First-principles data

Al5In2Sb4As3 in R3m, #160, at 1 GPa by HSE06 → lattice constant a 4.279 Å, lattice constant c 73.23 Å, density 4.619 g/cm³, mean distance to the nearest neighbour 2.553 Å, shortest distance from Sb to its first shell of neighbours 2.633 Å, longest distance from Sb to its first shell of neighbours 2.809 Å
K2Se2P2TeS in P1 by TASK → hole mass (harmonic mean over directions) 1.303 m_e
Y2InSn in Amm2 by r2SCAN → lattice constant a 4.296 Å, lattice constant b 4.555 Å, lattice constant c 11.40 Å, density 6.123 g/cm³, mean distance to the nearest neighbour 3.041 Å
SnGeSe4 in I-4 by PBEsol → lowest optical phonon at the zone centre (negative if imaginary) 39.89 cm⁻¹, mean lattice thermal conductivity at 300 K 0.919 W/(m K), lattice thermal conductivity across the c axis at 300 K 0.755 W/(m K), mean lattice thermal conductivity at 300 K with a single isotope of each element 0.928 W/(m K)
Ga4Ni2Y in I4/mmm, #139 by PBEsol → energy of formation -0.38 eV/atom
Ga4AsN3 in P-43m, #215 by MS-B86bl → energy of mixing from GaAs and GaN in the F-43m structure 293.8 meV/atom
Ga4AlN5 in I4/m, #87 by PBEsol (remark: without LO-TO splitting) → top optical phonon 599 cm-1
ZrTi3S7Se in P3m1 by r2SCAN+rVV10 (remark: without LO-TO splitting) → top optical phonon 384 cm-1
BiInSb2S6 in Imm2 by r2SCAN → density 5.296 g/cm³, mean distance to the nearest neighbour 2.649 Å, lattice constant a 3.938 Å, lattice constant b 5.556 Å, lattice constant c 21.77 Å, mean distance from the S site to its 6 nearest neighbours 2.918 Å
GaAgCl3Br in P1, #1 by r2SCAN (remark: without LO-TO splitting) → top optical phonon 360 cm-1
Pt3PdS4 in C2/m, #12 by PET-MAD-S 1.6 (machine-learned potential) (remark: without LO-TO splitting) → top optical phonon 372 cm-1
Bi2BeKCs3 in R3m, #160 by r2SCAN → volume 50.5 Å³/atom
Y2ZnO4 in Fd-3m, #227 by PBEsol → calculated band gap 2.53 eV
Ir4P4Te3S in R3, #146 by MGGAC → calculated band gap 1.43 eV
RbHCl2 in I4/mcm, #140 by RPA@r2SCAN → energy of formation -1.40 eV/atom
BiCd2Ba4AsSb2 in Pm, #6 by PBEsol (remark: without LO-TO splitting) → top optical phonon 164 cm-1